At the hybrid DFT (HSE06) level, ZrCoSi [No. 62] (+2.4% (010) biaxial strain) shows a near-Fermi-level density of states (DOS, window half-width ≈ 0.4 eV) of 0.469 states/eV per atom, a strain energy E$_{s}$ of 16.45 meV per atom and an average in-plane stress (tensile positive) of 7.264 GPa. At the WC level, La4Co2ZnCd2 [Pm] (+1.5% biaxial strain in the (001) plane) shows a theoretical E$_{gap}$ of 0.00 eV. According to SCAN+rVV10, NbIr$_{2}$Co [No. 123] has an E$_{f}$ of -0.56 eV atom⁻¹. At the DFT (r2SCAN) level, Pb$_{2}$HfSnO$_{6}$ [No. 123] (remark: doubtful) shows a hole effective mass (harmonic mean over directions) of 1.636 m0.